DFT results

Task: estimate the r2SCAN+rVV10 result for a surface Si atom (bonded to 3 Co and 3 Si, and to N of the adsorbate; level with the adsorbate-free surface's top heavy atom) beside intact adsorbed HNEt2 on bare CoSi2(111), ending in a Si-Co-Si trilayer (coverage 0.91 per nm²).
Answer: minimum bond distance r_min(Si–Co) 2.27 Å, Si-Co bond length (max) 2.30 Å, d_min(Si–Si) 2.59 Å, d_max(Si–Si) 2.60 Å and d(Si–N_ads) 1.97 Å